Simulation summary

At the r2SCAN+rVV10 level, the reaction MoOCl4 → MoOCl4 (which only trades Cl with the surface, and is left with no bond to it) on Si(100)-(2×1), with one Cl on each dimer atom (1.18 nm² cell) (remark: a product has no bond to the surface, and might desorb) shows a Cl-Si distance of the bond formed in the reaction, in the product geometry of 2.06 Å.